unsupported monoclinic θ-Al2O3(-201) film (C2/m, 6 cation layers), Miller indices referred to a 11.8 × 2.9 × 5.6 Å cell, 2×1 surface cell, 4 H2O adsorbed per 41 Å² cell on each surface by r²SCAN+rVV10 (remark: not checked against measurements) -> average Bader charge of surface H2O not bonded to any cation 0.00 e